Simulation summary

a single Cu adatom on Cu(100) with Cr in a quarter of its top layer was studied in transition-state theory on PBEsol (remark: not checked against measurements; the added element's arrangement is assumed; the prefactor is assumed, and may be tenfold off), where its exchange frequency per pathway with a surface atom at 25 °C equals 0.012 s⁻¹, its exchange frequency per pathway with a surface atom at 100 °C equals 9.8 s⁻¹, its exchange frequency per pathway with a surface atom at 250 °C equals 21000 s⁻¹ and its exchange frequency per pathway with a surface atom at 400 °C equals 1.5e+06 s⁻¹.